First-principles data

SOGGA gives the neutral Au vacancy (site 2 of 2) in SrAuAs [P-6m2, no. 187] (36-atom supercell) a density of states within about 0.4 eV of the Fermi level of 0.139 states/eV per atom. HSE12 gives the (100) surface plane of HgTlCl [P4/nmm, no. 129] (4.4 Å thick film) a calculated smallest direct gap of 3.563 eV. HISS predicts that a thin (110)-oriented layer of Cu8Sb (approx. thickness 11 Å, Au instead of the outermost Cu) has a work function of 5.4 eV. r²SCAN+rVV10 gives Pb3Zn2S2Te3 [Cm] (remark: doubtful: it includes the strain energy of another functional's geometry) a formation energy of -0.5 eV/atom. DD-RSH-CAM gives a substitutional P impurity at the N site (site 2 of 2) in Y5ScN6 [C2/m, no. 12] (sublattice concentration 1/24) a calculated widest gap near the Fermi level of 0.938 eV and a calculated gap between filled and empty levels of 0.938 eV. MACE-MPA-0+D3(BJ) (machine-learned potential) predicts that HfZr3S6Se2 [Cm, no. 8] has a formation energy of -1.6 eV/atom. DFT-PBEsol gives the (100) surface plane of MgRuGa [Amm2, no. 38] (14.7 Å thick film) a density of states within about 0.2 eV of the Fermi level of 0.484 states/eV per atom. SOGGA predicts that substitutional Zr (site 2 of 2) in Np [P4/nmm, no. 129] (sublattice concentration 1/32) has a density of states within about 0.4 eV of the Fermi level of 2.555 states/eV per atom.